First-principles data

At the PBEsol level, Ag2BaS4Sn (space group I222) (-0.5% biaxial strain in the (001) plane) (remark: doubtful: the gap is so narrow that the bands may be inverted) shows a harmonic average of the effective mass of holes over crystal directions of 0.381 m_e. According to LDA, lanthanum scandate (space group C2/m) (at 9 GPa) (remark: doubtful) has a harmonic average of the effective mass of holes over crystal directions of 2.343 m_e. At the mBJ level, HgMg2Te3 (space group P3m1) shows a harmonic average of the effective mass of holes over crystal directions of 0.272 m_e. According to r2SCAN, Mg3SSe5Zn3 (space group Cm) (+1.5% biaxial strain in the (001) plane) has a harmonic average of the effective mass of holes over crystal directions of 0.451 m_e, a strain energy of 3.548 meV/atom and a mean in-plane stress σ∥ (positive = tensile) of 1.629 GPa. According to mBJ, Li2TeO3 (space group Cc) (+1% biaxial strain in the (100) plane, other dimensions held) (remark: doubtful) has a harmonic average of the effective mass of holes over crystal directions of 2.371 m_e. At the PBE level, NaO6ScZr2 (space group P4/mmm) (remark: doubtful) shows a harmonic average of the effective mass of holes over crystal directions of 1.297 m_e. At the r2SCAN level, wittichenite BiCu3S3 (-3.6% biaxial strain in the (100) plane) shows a harmonic average of the effective mass of holes over crystal directions of 0.722 m_e. At the PBEsol level, hafnium germanate (space group R-3m) (on the lattice of HfZrO4) shows a harmonic average of the effective mass of holes over crystal directions of 0.996 m_e.